PBEsol predicts that Al2FeCu2 (I4/mmm) has a crystal density of 6.614 g/cm³, a mean NN distance of 2.471 angstrom, a lattice parameter a of 2.899 angstrom, a c of 14.15 angstrom and a ⟨d⟩ from the Fe site to its 14 NNs of 2.630 angstrom.